DFT results

r²SCAN+U run on Ga4V2O9 in P-3c1 finished: formation energy = -2.26 eV per atom
r²SCAN run on Ta4NbRh in Cmmm, orthorhombic finished: plasma energy = 5.0 eV, root mean square Fermi speed = 0.57 ×10⁶ m/s, states of both spins at Fermi level = 0.50 per eV per atom, electron phonon coupling lambda = 0.27, transport electron phonon coupling = 0.27, phonon energy below which half of the transport coupling lies = 18 meV
r²SCAN run on ZnP2O6 in Cc finished: mean phonon frequency (Zn) = 184 cm-1, mean phonon frequency (P) = 645 cm-1, mean phonon frequency (O) = 529 cm-1
HSE run on CHKN4O in P21/c, monoclinic finished: electronic permittivity = 2.44, refractive index = 1.56, birefringence = 0.235, reflectance below the gap = 0.048, electronic polarisability = 7.59 Å³ per formula unit